Formula, Space group, Functional, Remark, Calculated energy band gap [eV]
cubic NaDyO₂, Fd3̄m, HSE, 4f levels left out, 5.68